First-principles data

* rhombohedral AlIn4N4As (R3m), uniaxially strained by +2.4% along [0001]: SG4 theoretical band gap E_g 0.0 eV
* monoclinic InSH (Pm): r²SCAN+D3(BJ) heat of formation -0.5 eV/atom